DD-PBE0 on HSE06 geometries predicts that the vacancy–B complex ($\mathrm{Va_{Ga}}$–$\mathrm{B_{Ga}}$) in hexagonal GaN (charge -1, spin 1, about C1 symmetry, nucleus: Ga with 4 N at 1.93 to 2.00 Å, 2.0 Å from the atom with the most spin) (remark: the isotropic part lacks core polarization) has an A$_{iso}$(⁶⁹Ga) of -45.4 MHz and a dipolar hyperfine coupling T(⁶⁹Ga) (A∥ = A$_{iso}$ + 2T) of 1.47 MHz.
PBEsol on HSE06 geometries gives the O–Sn complex ($\mathrm{O_{i}}$–$\mathrm{Sn_{Ga}}$) in monoclinic GaInO$_{4}$Zn (space group P2/m, no. 10) (Ga and Zn ordered in rows, charge 0, spin 1/2, about C1 symmetry, nucleus: Ga with 5 O at 1.84 to 2.06 Å, 1.84 Å from the atom with the most spin) (remark: this charge is never the stable one; the isotropic part lacks core polarization) an A$_{iso}$(⁶⁹Ga) of -44.5 MHz and a dipolar hyperfine coupling T(⁶⁹Ga) (A∥ = A$_{iso}$ + 2T) of 4.69 MHz.
r2SCAN on HSE06 geometries predicts that a C interstitial defect ($\mathrm{C_{i}}$) in beta-Ga$_{2}$O$_{3}$ (space group C2/m, no. 12) (charge +3, spin 1/2, about Cs symmetry, nucleus: Ga with 6 O at 1.92 to 2.10 Å, 4.59 Å from the atom with the most spin) (remark: this charge is never the stable one; the isotropic part lacks core polarization; in a test radical the isotropic part was over 25% off the all-electron value) has an A$_{iso}$(⁶⁹Ga) of 26.7 MHz and a dipolar hyperfine coupling T(⁶⁹Ga) (A∥ = A$_{iso}$ + 2T) of 1.04 MHz.